Relaxed structures from a DFT study of In on Si's site at the C core of the basal 90° Shockley partial in SiC (P63mc)

They can include metastable forms and reference structures, such as a clean host or a free molecule. Learned potentials proposed many of the starting structures, and made any amorphous part.

The defect in the dipole's cell (C448InSi447, charge -1), relaxed in r2SCAN:
896
Lattice="19.5304 -20.1947 -1.4829 17.7455 20.1947 1.5496 0 0 12.3107" pbc="T T T"
C 7.012 -2.955 -0.1
Si 5.294 -2.273 -0.102
C 19.101 -17.971 -0.034
Si 20.903 -17.348 -0.033
C 20.983 -15.45 -0.01
C 15.688 -15.426 -0.015
Si 17.463 -14.803 -0.009
Si 22.778 -14.825 -0.002
C 17.499 -12.909 0.013
C 22.814 -12.916 0.024
Si 15.737 -12.278 0.014
Si 21.042 -12.285 0.022
Si 26.387 -12.303 0.049
C 10.429 -10.42 0.023
C 15.736 -10.399 0.033
C 21.051 -10.388 0.041
Si 13.963 -9.782 0.033
Si 19.272 -9.76 0.041
C 8.648 -7.957 0.003
Si 10.422 -7.364 0.035
C 31.811 -5.314 0.027
Si 6.937 -4.835 -0.04
Si 28.178 -4.572 0.037
C 33.733 -2.811 -0.008
C 28.168 -2.599 0.002
Si 31.966 -2.149 -0.023
C 26.398 -10.385 0.054
Si 24.618 -9.742 0.051
C 13.942 -7.905 0.051
C 19.25 -7.863 0.061
C 24.614 -7.824 0.066
C 29.973 -7.818 0.053
Si 15.696 -7.26 0.06
Si 21.021 -7.229 0.067
Si 26.398 -7.173 0.067
C 10.417 -5.522 0.058
C 15.647 -5.378 0.085
C 20.968 -5.337 0.088
C 26.382 -5.252 0.082
Si 12.14 -4.824 0.082
Si 17.392 -4.728 0.091
Si 22.736 -4.691 0.096
C 12.093 -2.942 0.13
C 17.281 -2.836 0.116
C 22.621 -2.798 0.126
Si 15.484 -2.219 0.125
Si 20.793 -2.187 0.12
Si 26.224 -2.074 0.133
C 20.577 -0.303 0.139
Si 18.77 0.322 0.129
Si 10.325 -2.423 0.156
C 15.262 -0.334 0.152
Si 13.43 0.277 0.198
Si 24.046 0.37 0.196
C 25.84 -0.219 0.302
C 9.907 -0.601 0.461
C 8.376 -0.607 1.234
C 29.619 -0.194 1.302
Si 7.902 -2.388 1.449
C 2.885 -0.32 1.438
Si 4.712 0.281 1.381
Si 31.41 0.386 1.424
C 4.941 2.187 1.434
Si 6.787 2.819 1.447
Si 18.245 -17.334 1.507
C 23.655 -15.464 1.536
C 18.327 -15.441 1.527
Si 14.833 -14.778 1.527
Si 20.111 -14.813 1.532
C 14.857 -12.896 1.549
Si 7.766 -7.349 1.534
C 7.778 -5.497 1.516
C 4.423 -2.899 1.458
C 30.997 -2.757 1.529
Si 2.706 -2.216 1.457
Si 34.667 -2.185 1.525
Si 29.208 -2.049 1.5
C 34.873 -0.292 1.489
Si 36.678 0.331 1.502
C 31.585 2.274 1.497
Si 33.36 2.881 1.511
Si 28.165 3.019 1.525
C 6.812 4.725 1.514
C 28.178 4.867 1.54
Si 29.948 5.449 1.538
Si 10.43 10.445 1.545
C 15.799 12.31 1.53
C 21.1 12.281 1.533
Si 17.584 12.931 1.527
Si 22.873 12.889 1.534
Si 12.242 12.978 1.529
C 17.641 14.823 1.505
C 22.908 14.762 1.509
Si 14.098 15.486 1.503
Si 19.434 15.45 1.5
C 19.548 17.346 1.47
Si 17.807 17.995 1.47
C 20.15 -12.912 1.556
C 25.484 -12.925 1.584
Si 13.091 -12.274 1.55
Si 18.383 -12.283 1.556
Si 23.71 -12.287 1.57
C 13.088 -10.41 1.567
C 18.388 -10.394 1.575
C 23.723 -10.381 1.585
Si 11.313 -9.81 1.565
Si 16.613 -9.766 1.576
Si 21.941 -9.751 1.584
Si 27.291 -9.74 1.596
C 11.303 -7.952 1.576
C 16.589 -7.877 1.596
C 21.927 -7.847 1.602
C 27.296 -7.812 1.603
Si 13.054 -7.301 1.591
Si 18.351 -7.243 1.603
Si 23.705 -7.206 1.608
Si 29.079 -7.166 1.591
C 13.021 -5.429 1.618
C 18.296 -5.356 1.625
C 23.664 -5.307 1.628
C 29.091 -5.231 1.577
Si 9.546 -4.93 1.599
Si 14.752 -4.753 1.628
Si 20.053 -4.713 1.632
Si 30.923 -4.658 1.563
Si 25.444 -4.643 1.632
C 10.51 2.092 1.645
C 15.939 2.202 1.65
C 21.249 2.229 1.646
C 26.429 2.389 1.638
Si 12.3 2.769 1.647
Si 17.7 2.837 1.64
Si 22.986 2.876 1.646
C 12.241 4.679 1.605
C 17.615 4.726 1.612
C 22.921 4.759 1.611
Si 8.628 5.308 1.563
Si 14.021 5.332 1.605
Si 19.379 5.364 1.608
Si 24.663 5.43 1.596
C 8.637 7.24 1.557
C 13.994 7.243 1.58
C 19.339 7.256 1.583
C 24.643 7.298 1.577
C 29.954 7.317 1.558
Si 12.207 7.873 1.571
Si 17.558 7.879 1.579
Si 22.868 7.893 1.579
Si 28.179 7.919 1.562
C 12.208 9.786 1.553
C 17.55 9.769 1.557
C 22.856 9.763 1.562
Si 15.776 10.408 1.551
Si 21.089 10.396 1.556
Si 26.397 10.378 1.565
C 9.567 -3.114 1.663
C 14.656 -2.861 1.661
C 19.936 -2.821 1.656
C 25.35 -2.744 1.669
Si 12.869 -2.259 1.678
Si 18.127 -2.201 1.656
Si 23.486 -2.156 1.67
C 17.924 -0.316 1.67
C 23.219 -0.278 1.721
Si 16.108 0.308 1.682
Si 21.418 0.338 1.682
C 12.589 -0.375 1.763
Si 10.698 0.18 1.889
Si 26.622 0.544 1.884
Si 7.518 0.199 2.729
Si 28.831 0.548 2.805
C 5.617 -0.364 2.877
C 19.099 -17.969 3.045
Si 20.901 -17.345 3.045
Si 6.936 -4.854 3.043
C 7.012 -2.988 2.995
Si 5.335 -2.256 2.97
C 32.233 -0.262 2.977
Si 2.051 0.32 2.971
Si 34.032 0.349 3.022
C 7.686 2.115 2.968
C 2.237 2.215 2.987
C 34.203 2.239 3.048
C 29.007 2.394 3.042
Si 4.059 2.827 2.977
Si 30.766 2.943 3.044
Si 5.927 5.355 3.043
C 14.974 14.842 3.045
C 20.284 14.8 3.045
Si 22.067 15.414 3.044
Si 16.778 15.465 3.041
C 16.89 17.362 3.015
C 15.688 -15.425 3.063
C 20.981 -15.449 3.069
Si 17.462 -14.802 3.069
Si 22.776 -14.826 3.076
C 17.498 -12.908 3.091
C 22.813 -12.917 3.102
Si 15.736 -12.277 3.091
Si 21.041 -12.285 3.1
Si 26.388 -12.305 3.127
C 10.428 -10.42 3.101
C 15.736 -10.399 3.11
C 21.051 -10.389 3.118
C 26.4 -10.386 3.132
Si 13.963 -9.781 3.11
Si 19.272 -9.76 3.119
Si 24.619 -9.743 3.128
C 8.648 -7.955 3.08
C 13.942 -7.904 3.128
C 19.25 -7.863 3.138
C 24.615 -7.825 3.144
C 29.973 -7.819 3.13
Si 10.421 -7.362 3.115
Si 15.696 -7.26 3.137
Si 21.021 -7.229 3.144
Si 26.399 -7.173 3.145
C 10.415 -5.518 3.139
C 31.811 -5.314 3.105
Si 28.178 -4.572 3.114
C 33.732 -2.811 3.07
C 28.167 -2.599 3.079
Si 31.966 -2.149 3.054
Si 9.542 2.694 3.136
C 9.529 4.636 3.119
C 14.938 4.711 3.15
C 25.545 4.83 3.136
C 30.811 4.815 3.071
Si 11.32 5.3 3.133
Si 16.709 5.353 3.146
Si 22.03 5.381 3.145
Si 27.3 5.465 3.09
C 11.312 7.227 3.11
C 16.672 7.252 3.121
C 21.996 7.265 3.122
C 27.294 7.324 3.099
Si 9.531 7.874 3.097
Si 14.885 7.873 3.115
Si 20.219 7.882 3.119
Si 25.519 7.911 3.112
C 9.538 9.798 3.085
C 14.882 9.774 3.094
C 20.207 9.765 3.098
C 25.511 9.769 3.105
Si 13.105 10.42 3.088
Si 18.438 10.402 3.092
Si 23.737 10.384 3.098
C 13.126 12.332 3.071
C 18.456 12.296 3.07
C 23.739 12.255 3.078
Si 14.92 12.946 3.066
Si 20.233 12.916 3.068
C 15.646 -5.377 3.162
C 20.968 -5.338 3.166
C 26.382 -5.252 3.159
Si 12.139 -4.82 3.16
Si 17.392 -4.728 3.168
Si 22.737 -4.691 3.174
C 12.088 -2.937 3.207
C 17.281 -2.836 3.192
C 22.621 -2.798 3.204
Si 10.32 -2.41 3.225
Si 15.484 -2.219 3.201
Si 20.794 -2.186 3.197
Si 26.224 -2.074 3.211
C 15.263 -0.334 3.23
C 20.578 -0.303 3.217
Si 18.771 0.323 3.207
C 13.248 2.173 3.199
C 18.606 2.215 3.183
C 23.866 2.259 3.191
Si 15.018 2.818 3.184
Si 20.356 2.851 3.18
Si 25.569 2.969 3.175
C 20.276 4.736 3.151
Si 13.432 0.279 3.273
Si 24.046 0.37 3.274
C 25.84 -0.219 3.379
C 9.911 -0.577 3.533
C 8.313 -0.549 4.186
C 29.618 -0.194 4.38
Si 4.762 0.289 4.441
C 4.436 -2.878 4.526
Si 7.892 -2.385 4.516
Si 2.713 -2.215 4.529
C 2.925 -0.319 4.492
Si 31.408 0.386 4.502
C 4.937 2.185 4.51
Si 6.78 2.771 4.512
C 17.987 19.891 4.53
Si 18.243 -17.332 4.584
C 23.656 -15.468 4.611
C 18.326 -15.44 4.605
Si 14.833 -14.778 4.605
Si 20.109 -14.811 4.61
C 14.857 -12.896 4.627
C 20.149 -12.911 4.633
Si 13.091 -12.274 4.628
Si 18.382 -12.283 4.634
Si 23.712 -12.292 4.646
C 13.088 -10.41 4.644
Si 11.313 -9.81 4.643
Si 7.768 -7.352 4.614
C 7.781 -5.5 4.597
Si 30.923 -4.657 4.641
C 30.996 -2.757 4.607
Si 34.666 -2.185 4.603
Si 29.207 -2.049 4.578
C 34.871 -0.291 4.569
Si 36.674 0.333 4.582
C 31.584 2.274 4.575
Si 33.359 2.881 4.588
Si 28.165 3.019 4.602
C 6.818 4.686 4.574
C 28.178 4.867 4.618
Si 8.626 5.291 4.639
Si 29.948 5.449 4.616
C 8.635 7.228 4.634
C 29.954 7.317 4.636
Si 12.204 7.867 4.648
Si 28.179 7.919 4.639
C 12.207 9.782 4.629
C 17.55 9.77 4.635
C 22.856 9.763 4.64
Si 10.43 10.444 4.623
Si 15.776 10.408 4.629
Si 21.089 10.395 4.633
Si 26.397 10.379 4.642
C 15.799 12.31 4.608
C 21.099 12.28 4.611
Si 17.584 12.931 4.605
Si 22.872 12.884 4.613
Si 12.242 12.978 4.607
C 17.641 14.822 4.584
C 22.909 14.755 4.59
Si 19.433 15.45 4.579
Si 14.098 15.486 4.581
C 19.545 17.345 4.551
Si 17.806 17.995 4.551
C 25.487 -12.937 4.655
C 18.388 -10.394 4.653
C 23.724 -10.384 4.662
Si 16.613 -9.766 4.653
Si 21.941 -9.753 4.662
Si 27.292 -9.74 4.673
C 11.304 -7.951 4.654
C 16.589 -7.877 4.673
C 21.927 -7.848 4.68
C 27.296 -7.811 4.68
Si 13.054 -7.3 4.668
Si 18.351 -7.243 4.68
Si 23.706 -7.207 4.686
Si 29.079 -7.166 4.668
C 13.022 -5.428 4.694
C 18.296 -5.356 4.702
C 23.664 -5.307 4.706
C 29.091 -5.231 4.655
Si 9.543 -4.919 4.676
Si 14.753 -4.753 4.705
Si 20.054 -4.713 4.709
Si 25.444 -4.643 4.709
C 9.56 -3.091 4.739
C 14.657 -2.861 4.737
C 19.937 -2.821 4.733
C 25.35 -2.744 4.747
Si 18.128 -2.201 4.732
Si 23.486 -2.156 4.747
C 17.925 -0.316 4.747
C 10.513 2.087 4.725
C 15.94 2.202 4.728
C 21.249 2.229 4.724
C 26.429 2.389 4.716
Si 12.303 2.768 4.724
Si 17.701 2.837 4.718
Si 22.986 2.876 4.724
C 12.238 4.675 4.682
C 17.616 4.726 4.689
C 22.921 4.759 4.688
Si 14.02 5.331 4.681
Si 19.379 5.364 4.685
Si 24.663 5.43 4.674
C 13.992 7.241 4.657
C 19.34 7.257 4.661
C 24.643 7.298 4.655
Si 17.558 7.879 4.657
Si 22.869 7.893 4.657
Si 12.87 -2.261 4.755
C 12.589 -0.378 4.838
C 23.219 -0.278 4.799
Si 16.111 0.308 4.758
Si 21.418 0.338 4.76
Si 10.712 0.182 4.967
Si 26.622 0.544 4.961
Si 7.494 0.212 5.804
Si 28.83 0.548 5.883
C 5.618 -0.36 5.958
Si 2.074 0.32 6.039
C 7.683 2.113 6.044
C 19.1 -17.969 6.119
Si 20.901 -17.344 6.121
C 15.688 -15.425 6.141
C 20.981 -15.449 6.145
Si 17.463 -14.802 6.147
Si 6.937 -4.851 6.121
C 7.015 -2.98 6.069
C 33.73 -2.811 6.147
Si 5.336 -2.255 6.052
Si 31.964 -2.149 6.132
C 32.23 -0.262 6.054
Si 34.028 0.349 6.099
C 2.239 2.214 6.061
C 34.202 2.24 6.125
C 29.007 2.394 6.12
Si 4.058 2.824 6.057
Si 30.766 2.942 6.122
C 30.811 4.815 6.149
Si 5.931 5.337 6.113
C 13.126 12.331 6.148
C 18.457 12.298 6.148
Si 14.92 12.945 6.143
Si 20.235 12.917 6.146
C 14.973 14.841 6.123
C 20.289 14.804 6.122
Si 22.072 15.421 6.118
Si 16.777 15.465 6.118
C 16.889 17.362 6.094
Si 22.776 -14.826 6.153
C 17.499 -12.908 6.169
C 22.813 -12.917 6.178
Si 15.736 -12.278 6.169
Si 21.041 -12.286 6.177
Si 26.388 -12.305 6.2
C 10.429 -10.421 6.178
C 15.736 -10.399 6.188
C 21.051 -10.389 6.196
C 26.4 -10.386 6.207
Si 13.963 -9.782 6.187
Si 19.272 -9.76 6.196
Si 24.619 -9.743 6.205
C 8.65 -7.958 6.158
C 13.943 -7.905 6.204
C 19.25 -7.863 6.216
C 24.615 -7.825 6.221
C 29.973 -7.82 6.207
Si 10.421 -7.359 6.191
Si 15.697 -7.26 6.214
Si 21.021 -7.229 6.222
Si 26.399 -7.173 6.222
C 10.414 -5.512 6.214
C 15.648 -5.378 6.238
C 20.968 -5.338 6.243
C 26.382 -5.252 6.237
C 31.811 -5.314 6.182
Si 12.141 -4.822 6.237
Si 17.393 -4.728 6.245
Si 28.178 -4.572 6.192
C 28.167 -2.599 6.157
Si 9.546 2.689 6.217
C 9.528 4.63 6.197
C 14.936 4.71 6.227
C 20.276 4.736 6.229
C 25.545 4.83 6.213
Si 11.319 5.297 6.211
Si 16.709 5.353 6.223
Si 22.03 5.38 6.223
Si 27.3 5.464 6.168
C 11.31 7.224 6.189
C 16.671 7.252 6.198
C 21.996 7.265 6.199
C 27.294 7.323 6.177
Si 9.53 7.869 6.173
Si 14.884 7.873 6.193
Si 20.22 7.882 6.196
Si 25.519 7.91 6.189
C 9.537 9.795 6.162
C 14.882 9.773 6.171
C 20.207 9.765 6.176
C 25.511 9.769 6.182
Si 13.105 10.419 6.165
Si 18.438 10.403 6.17
Si 23.738 10.384 6.176
C 23.74 12.254 6.156
Si 22.737 -4.691 6.251
C 12.091 -2.939 6.283
C 17.283 -2.836 6.269
C 22.621 -2.798 6.281
Si 10.325 -2.408 6.304
Si 15.487 -2.22 6.276
Si 20.793 -2.187 6.275
Si 26.224 -2.074 6.288
C 15.266 -0.335 6.305
C 20.578 -0.304 6.295
Si 13.438 0.276 6.348
Si 18.771 0.322 6.285
C 13.249 2.17 6.276
C 18.606 2.215 6.261
C 23.866 2.259 6.269
Si 15.019 2.817 6.261
Si 20.356 2.851 6.258
Si 25.569 2.969 6.253
Si 24.046 0.369 6.352
C 25.84 -0.219 6.457
C 9.915 -0.573 6.588
C 8.329 -0.552 7.21
C 29.618 -0.194 7.458
Si 4.765 0.289 7.531
C 4.434 -2.879 7.601
Si 7.896 -2.384 7.597
Si 2.712 -2.215 7.606
C 2.928 -0.319 7.569
C 34.87 -0.291 7.641
Si 31.408 0.386 7.58
C 4.938 2.184 7.59
Si 6.779 2.773 7.597
C 6.817 4.687 7.649
C 19.55 17.347 7.624
Si 17.809 17.995 7.625
C 18.001 19.891 7.6
Si 18.245 -17.334 7.662
C 23.655 -15.465 7.687
C 18.327 -15.441 7.683
Si 14.833 -14.778 7.683
Si 20.111 -14.813 7.689
C 14.857 -12.896 7.705
C 20.15 -12.912 7.711
C 25.484 -12.924 7.727
Si 13.091 -12.274 7.706
Si 18.383 -12.284 7.711
Si 23.71 -12.287 7.722
C 13.088 -10.409 7.722
C 18.388 -10.394 7.731
C 23.723 -10.381 7.74
Si 11.313 -9.81 7.719
Si 16.613 -9.766 7.731
Si 21.941 -9.751 7.739
C 11.304 -7.951 7.729
Si 7.768 -7.354 7.69
Si 13.055 -7.303 7.744
Si 29.079 -7.166 7.745
C 7.782 -5.503 7.672
C 29.091 -5.232 7.732
Si 30.923 -4.658 7.719
C 30.996 -2.757 7.685
Si 34.666 -2.185 7.678
Si 29.207 -2.049 7.656
Si 36.674 0.334 7.652
C 31.584 2.274 7.653
Si 33.359 2.881 7.667
Si 28.165 3.019 7.68
C 28.178 4.867 7.696
Si 8.626 5.29 7.718
Si 29.948 5.449 7.693
C 8.635 7.227 7.711
C 13.992 7.241 7.734
C 19.339 7.256 7.738
C 24.643 7.298 7.732
C 29.954 7.317 7.713
Si 12.203 7.866 7.726
Si 17.558 7.879 7.734
Si 22.868 7.892 7.734
Si 28.179 7.918 7.717
C 12.207 9.782 7.706
C 17.55 9.77 7.712
C 22.856 9.762 7.717
Si 10.43 10.443 7.699
Si 15.776 10.408 7.706
Si 21.089 10.395 7.711
Si 26.398 10.377 7.72
C 15.799 12.31 7.685
C 21.1 12.28 7.689
Si 17.585 12.931 7.682
Si 22.873 12.886 7.689
Si 12.242 12.977 7.684
C 17.643 14.823 7.66
C 22.909 14.76 7.665
Si 14.097 15.486 7.658
Si 19.435 15.451 7.655
Si 27.291 -9.74 7.75
C 16.589 -7.877 7.751
C 21.927 -7.847 7.758
C 27.296 -7.812 7.757
Si 18.351 -7.243 7.758
Si 23.705 -7.206 7.763
C 13.025 -5.433 7.769
C 18.296 -5.356 7.78
C 23.664 -5.307 7.784
Si 9.543 -4.918 7.754
Si 14.755 -4.755 7.781
Si 20.053 -4.713 7.787
Si 25.444 -4.643 7.787
C 9.565 -3.088 7.818
C 14.663 -2.864 7.812
C 19.936 -2.821 7.811
C 25.35 -2.744 7.825
Si 12.88 -2.267 7.83
Si 18.127 -2.202 7.81
Si 23.486 -2.156 7.825
C 17.924 -0.317 7.825
Si 16.109 0.307 7.837
Si 21.418 0.338 7.838
C 10.514 2.08 7.803
C 15.939 2.201 7.806
C 21.249 2.229 7.802
C 26.429 2.389 7.794
Si 12.302 2.766 7.802
Si 17.7 2.836 7.796
Si 22.986 2.876 7.801
C 12.237 4.673 7.76
C 17.615 4.725 7.767
C 22.921 4.759 7.766
Si 14.019 5.331 7.759
Si 19.379 5.364 7.763
Si 24.663 5.43 7.751
C 12.6 -0.384 7.909
C 23.219 -0.278 7.877
Si 10.734 0.167 8.03
Si 26.622 0.544 8.039
Si 7.516 0.204 8.861
C 5.625 -0.367 9.048
Si 28.83 0.548 8.962
C 7.001 -3.006 9.133
Si 5.334 -2.264 9.134
C 32.233 -0.262 9.132
Si 2.051 0.321 9.105
C 7.686 2.116 9.125
C 2.237 2.215 9.136
Si 4.061 2.825 9.139
C 19.101 -17.971 9.198
Si 20.904 -17.348 9.2
C 20.984 -15.45 9.223
C 15.688 -15.426 9.218
Si 17.463 -14.803 9.225
Si 22.779 -14.825 9.231
C 17.499 -12.909 9.246
Si 15.737 -12.278 9.247
C 8.649 -7.956 9.237
Si 6.93 -4.864 9.194
C 33.732 -2.811 9.225
C 28.167 -2.599 9.235
Si 31.966 -2.149 9.21
Si 34.032 0.349 9.176
C 34.203 2.239 9.203
C 29.007 2.394 9.197
Si 30.766 2.942 9.2
C 30.811 4.815 9.227
Si 5.925 5.356 9.183
Si 27.3 5.464 9.246
Si 9.531 7.873 9.25
C 9.538 9.797 9.238
C 14.882 9.773 9.248
Si 13.105 10.42 9.242
Si 18.438 10.403 9.247
C 13.126 12.332 9.225
C 18.457 12.297 9.225
C 23.74 12.253 9.232
Si 14.92 12.946 9.221
Si 20.235 12.917 9.223
C 14.973 14.841 9.2
C 20.287 14.804 9.199
Si 22.071 15.42 9.195
Si 16.777 15.465 9.195
C 16.889 17.362 9.168
C 22.814 -12.916 9.256
Si 21.042 -12.286 9.255
Si 26.387 -12.304 9.278
C 10.429 -10.42 9.255
C 15.736 -10.399 9.266
C 21.051 -10.389 9.274
C 26.398 -10.385 9.285
Si 13.963 -9.782 9.265
Si 19.272 -9.76 9.274
Si 24.618 -9.742 9.283
C 13.943 -7.905 9.283
C 19.25 -7.863 9.294
C 24.614 -7.825 9.299
C 29.973 -7.819 9.285
Si 10.422 -7.361 9.267
Si 15.696 -7.261 9.293
Si 21.021 -7.229 9.3
Si 26.398 -7.173 9.3
C 10.419 -5.516 9.289
C 15.647 -5.378 9.317
C 20.968 -5.337 9.321
C 26.382 -5.252 9.315
C 31.811 -5.314 9.26
Si 12.149 -4.83 9.314
Si 17.393 -4.728 9.323
Si 22.736 -4.691 9.329
Si 28.178 -4.572 9.27
C 17.282 -2.836 9.348
C 18.606 2.214 9.339
C 23.866 2.259 9.347
Si 9.543 2.689 9.295
Si 15.017 2.816 9.339
Si 20.356 2.85 9.336
Si 25.569 2.969 9.331
C 9.528 4.633 9.275
C 14.936 4.71 9.304
C 20.276 4.736 9.307
C 25.545 4.83 9.291
Si 11.319 5.298 9.29
Si 16.709 5.352 9.3
Si 22.03 5.38 9.301
C 11.311 7.226 9.267
C 16.672 7.251 9.276
C 21.996 7.265 9.277
C 27.295 7.323 9.254
Si 14.885 7.873 9.27
Si 20.219 7.882 9.274
Si 25.519 7.91 9.267
C 20.207 9.764 9.253
C 25.511 9.769 9.26
Si 23.738 10.383 9.253
C 12.114 -2.956 9.358
C 22.621 -2.798 9.359
Si 10.359 -2.427 9.377
Si 15.485 -2.221 9.356
Si 20.793 -2.187 9.353
Si 26.224 -2.074 9.366
C 15.261 -0.336 9.385
C 20.577 -0.304 9.372
Si 13.43 0.274 9.431
Si 18.77 0.322 9.363
Si 24.046 0.37 9.43
C 13.245 2.169 9.355
C 25.84 -0.219 9.535
C 9.978 -0.605 9.631
C 8.447 -0.668 10.108
C 29.619 -0.194 10.536
Si 7.921 -2.398 10.629
C 2.883 -0.32 10.624
Si 4.712 0.279 10.608
Si 18.246 -17.335 10.74
C 4.42 -2.899 10.669
Si 2.704 -2.217 10.677
Si 29.207 -2.049 10.733
C 34.873 -0.292 10.72
Si 36.678 0.332 10.732
Si 31.409 0.386 10.657
C 4.942 2.186 10.671
C 31.585 2.274 10.73
Si 6.788 2.822 10.681
Si 33.36 2.881 10.744
C 6.81 4.728 10.711
C 22.904 14.748 10.74
C 17.641 14.822 10.737
Si 19.433 15.45 10.732
Si 14.098 15.486 10.735
C 19.544 17.344 10.698
Si 17.805 17.995 10.7
C 17.987 19.891 10.668
C 23.658 -15.465 10.767
C 18.328 -15.442 10.76
Si 14.833 -14.778 10.761
Si 20.112 -14.813 10.766
C 14.857 -12.896 10.782
C 20.151 -12.912 10.789
C 25.486 -12.926 10.811
Si 13.092 -12.274 10.783
Si 18.384 -12.284 10.789
Si 23.711 -12.288 10.802
C 13.088 -10.41 10.8
C 18.388 -10.394 10.808
C 23.723 -10.381 10.818
Si 11.313 -9.811 10.797
Si 16.613 -9.766 10.809
Si 21.941 -9.751 10.817
Si 27.291 -9.74 10.828
C 11.304 -7.952 10.807
C 16.588 -7.877 10.829
C 21.927 -7.847 10.835
C 27.295 -7.811 10.835
Si 7.767 -7.351 10.77
Si 13.055 -7.303 10.825
Si 18.351 -7.243 10.836
Si 23.705 -7.206 10.841
Si 29.079 -7.166 10.823
C 7.781 -5.498 10.75
C 29.091 -5.231 10.81
Si 9.549 -4.926 10.831
Si 30.924 -4.658 10.796
C 30.997 -2.757 10.762
Si 34.667 -2.185 10.757
Si 28.165 3.019 10.758
C 12.239 4.676 10.838
C 17.615 4.725 10.844
C 22.921 4.759 10.844
C 28.178 4.867 10.773
Si 8.628 5.306 10.795
Si 14.02 5.331 10.836
Si 19.378 5.364 10.84
Si 24.663 5.429 10.829
Si 29.948 5.449 10.771
C 8.637 7.238 10.787
C 13.993 7.242 10.811
C 19.339 7.256 10.816
C 24.643 7.298 10.81
C 29.954 7.317 10.791
Si 12.207 7.872 10.802
Si 17.558 7.879 10.811
Si 22.869 7.893 10.812
Si 28.179 7.919 10.795
C 12.208 9.786 10.783
C 17.55 9.77 10.79
C 22.856 9.763 10.795
Si 10.43 10.445 10.777
Si 15.776 10.408 10.784
Si 21.088 10.394 10.789
Si 26.397 10.378 10.798
C 15.799 12.31 10.763
C 21.098 12.277 10.766
Si 17.584 12.931 10.76
Si 22.87 12.88 10.766
Si 12.242 12.978 10.761
C 13.024 -5.434 10.852
C 18.296 -5.356 10.858
C 23.664 -5.307 10.861
Si 14.754 -4.755 10.861
Si 20.053 -4.713 10.865
Si 25.444 -4.643 10.865
C 9.583 -3.105 10.889
C 14.66 -2.863 10.894
C 19.936 -2.821 10.889
C 25.35 -2.744 10.902
Si 12.874 -2.265 10.912
Si 18.127 -2.202 10.889
Si 23.486 -2.156 10.903
C 17.923 -0.317 10.903
Si 16.108 0.307 10.915
Si 21.418 0.338 10.916
C 10.501 2.087 10.885
C 15.939 2.201 10.883
C 21.249 2.229 10.88
C 26.429 2.389 10.872
Si 12.296 2.766 10.881
Si 17.699 2.836 10.873
Si 22.986 2.876 10.879
C 12.588 -0.382 10.998
C 23.219 -0.278 10.955
Si 10.698 0.174 11.113
Si 26.622 0.544 11.117
In 7.44 0.251 11.88
Si 28.831 0.548 12.039
C 5.373 -0.431 12.138
C 32.234 -0.263 12.21
Si 2.063 0.314 12.195
C 2.239 2.21 12.217
C 7.716 2.363 12.223
Si 4.061 2.824 12.215
C 16.89 17.362 12.246
Si 34.033 0.349 12.255
C 34.204 2.239 12.281
C 29.007 2.394 12.275
Si 30.767 2.942 12.277
C 30.812 4.815 12.305
Si 5.93 5.351 12.27
Si 27.3 5.465 12.323
C 11.319 7.24 12.344
C 27.294 7.324 12.332
Si 9.534 7.876 12.328
Si 14.885 7.873 12.348
Si 25.519 7.91 12.345
C 9.538 9.8 12.317
C 14.882 9.774 12.326
C 20.207 9.765 12.331
C 25.511 9.769 12.338
Si 13.105 10.42 12.32
Si 18.437 10.402 12.325
Si 23.738 10.384 12.331
C 13.126 12.332 12.303
C 18.455 12.296 12.303
C 23.739 12.254 12.311
Si 14.92 12.946 12.299
Si 20.232 12.915 12.301
C 14.974 14.841 12.278
C 20.283 14.799 12.276
Si 22.065 15.413 12.268
Si 16.778 15.465 12.273
C 13.246 2.171 12.431
C 18.606 2.215 12.416
C 23.866 2.259 12.424
Si 9.546 2.752 12.373
Si 15.016 2.817 12.416
Si 20.356 2.851 12.413
Si 25.569 2.969 12.408
C 9.553 4.679 12.354
C 14.936 4.711 12.382
C 20.276 4.736 12.384
C 25.545 4.83 12.369
Si 11.33 5.32 12.367
Si 16.709 5.353 12.378
Si 22.03 5.38 12.378
C 16.672 7.252 12.354
C 21.996 7.265 12.355
Si 20.219 7.882 12.352
C 17.993 19.89 13.755
